Simulation summary

crystal & space group & system & method & remark & total magnetic moment per atom [Bohr magnetons per atom] \\
\hline
Fe3Mn & P4/mmm & - & r²SCAN & - & 1.88 \\
Mn2Fe5Co & I4mm & (100) surface, 5.9 Å film & HSE06 & - & 3.00 \\
RbMgMnCl6 & C2 & - & HSEsol & - & 0.44 \\
Y2FeNiGe4 & Amm2 & (010) surface, 10.2 Å film & r²SCAN & doubtful & 0.33 \\
(100)-oriented VAgK2Se4 surface & Fddd & d_slab = 5.9 Å & GGA-PBEsol & - & 0.12 \\
Al4Ru7CoTa4 & P-43m & - & r²SCAN & - & 0.06 \\
(001)-oriented Ni2PtCo3 surface & I41/amd & d_slab = 15.8 Å & GGA-PBEsol & - & 1.17 \\
(101)-oriented Ni2Mn3 surface & P4/mmm & d_slab = 10.8 Å & r²SCAN & - & 2.76 \\
(11-20)-oriented NiPd surface & P3m1 & d_slab = 4.0 Å & r²SCAN & - & 0.64 \\
TaCrP & P-62m & - & r²SCAN & - & 0.00 \\
(110)-oriented GaFeMnV surface & F-43m & d_slab = 6.0 Å & r2SCAN+rVV10 & doubtful & 0.97 \\
(11-20)-oriented Co2NiGe2 surface & P-6m2 & d_slab = 5.8 Å & HSE06 & not the ground state & 0.76 \\
(0001)-oriented Co3Ta surface & P63/mmc & d_slab = 8.2 Å & SOGGA & - & 0.56 \\
PbAgDy & P63mc & - & HISS & - & 1.68 \\
(10-11)-oriented Fe2Sb3 surface & R-3c & d_slab = 7.8 Å & GGA-PBEsol & - & 0.63 \\
(100)-oriented CuPd6Fe2 surface & Fmmm & d_slab = 7.8 Å & r²SCAN & - & 0.95 \\
(100)-oriented Co3Fe surface & I4/mmm & d_slab = 8.7 Å & GGA-PBEsol & - & 1.91 \\
(110)-oriented Pt4CoFe3 surface & P4/mmm & d_slab = 9.5 Å & HSE06 & doubtful: the cells may be in different spin or electronic states, so their differences needn't come from the stated change & 1.76 \\
(110)-oriented Mn5V4Nb surface & P4/mmm & d_slab = 8.1 Å & r²SCAN & doubtful & 0.39 \\
MnLa2KO5 & Immm & - & r²SCAN & - & 0.44 \\
PdMnYSi2 & - & slab cut parallel to the (100) plane, ~8 Å thick, outermost Mn replaced by Re & GGA-PBEsol & - & 0.10 \\
CoIr2Ti4 & R-3m & - & r²SCAN & - & 0.15 \\
Co2NiCu & P3m1 & (11-20) surface, 4.9 Å film & HSE06 & - & 1.14 \\
Ti2MnCo6As6 & R-3 & - & BEEF-vdW & - & 0.36 \\
(100)-oriented Pt2SmGe2 surface & P4/nmm & d_slab = 4.3 Å & GGA-PBEsol & - & 1.15 \\
V2HfMoO8 & Cmm2 & (100) surface, 9.8 Å film & HSE06 & - & 0.17 \\
Hf3VS4Se4 & Pm & - & r2SCAN+D3(BJ) & - & 0.09 \\
Sn4VSe10 & C2/m & - & HSE03 & - & 0.07 \\
MnSeF & P3m1 & - & r²SCAN & - & 1.33 \\
Ni5Co5Fe2 & C2/m & - & HSE06 & doubtful: the cells may be in different spin or electronic states, so their differences needn't come from the stated change & 1.65 \\
Ag2RuFeO8 & I-4 & - & GGA-PBEsol & - & 0.11 \\
(110)-oriented VCo surface & Pm-3m & d_slab = 12.1 Å & r²SCAN & doubtful & 0.57 \\